Crystal & Space group & Method & Result \\
\hline
rhombohedral AgNi$_2$Sn$_4$ & R$\bar{3}$m, rhombohedral & r2SCAN & stiffness matrix element C$_{11}$ 147 GPa; stiffness matrix element C$_{12}$ 62.5 GPa; stiffness matrix element C$_{13}$ 62.6 GPa; stiffness matrix element C$_{33}$ 146 GPa; stiffness matrix element C$_{44}$ 44.9 GPa; stiffness matrix element C$_{14}$ -9.9 GPa \\
tetragonal Al$_5$IrLa & P4/mmm, tetragonal & r2SCAN & stiffness matrix element C$_{11}$ 207 GPa; stiffness matrix element C$_{12}$ 38.5 GPa; stiffness matrix element C$_{13}$ 43.4 GPa; stiffness matrix element C$_{33}$ 201 GPa; stiffness matrix element C$_{44}$ 68.8 GPa; stiffness matrix element C$_{66}$ 56.6 GPa \\
La4As3O4 & Amm2 & r2SCAN & stiffness matrix element C$_{44}$ 38.7 GPa; stiffness matrix element C$_{55}$ 24.1 GPa; stiffness matrix element C$_{66}$ 50.4 GPa \\
monoclinic Na$_2$O$_6$Si$_2$Zn & C2/c, monoclinic & r2SCAN & stiffness matrix element C$_{46}$ 11.2 GPa \\
orthorhombic MnMoP & Pnma, orthorhombic & r2SCAN & stiffness matrix element C$_{11}$ 343 GPa; stiffness matrix element C$_{12}$ 192 GPa; stiffness matrix element C$_{13}$ 99.1 GPa; stiffness matrix element C$_{22}$ 315 GPa; stiffness matrix element C$_{23}$ 134 GPa; stiffness matrix element C$_{33}$ 307 GPa \\
monoclinic C$_{12}$H$_8$MnN$_2$O$_4$ & C2/c, monoclinic & r2SCAN+rVV10 & stiffness matrix element C$_{46}$ -2.1 GPa \\
triclinic Bi$_2$CuF$_{12}$ & P$\bar{1}$, triclinic & r2SCAN+rVV10 & stiffness matrix element C$_{24}$ 5.8 GPa; stiffness matrix element C$_{25}$ 2.8 GPa; stiffness matrix element C$_{26}$ 7.5 GPa; stiffness matrix element C$_{34}$ 0.1 GPa; stiffness matrix element C$_{35}$ -3.1 GPa; stiffness matrix element C$_{36}$ 2.5 GPa \\
Ba1 Ni1 O6 Se2 & C2/c, no. 15 & r2SCAN+U & stiffness matrix element C$_{44}$ 36.1 GPa; stiffness matrix element C$_{55}$ 22.2 GPa; stiffness matrix element C$_{66}$ 24.2 GPa; stiffness matrix element C$_{15}$ -19.0 GPa; stiffness matrix element C$_{25}$ -9.2 GPa; stiffness matrix element C$_{35}$ -18.0 GPa \\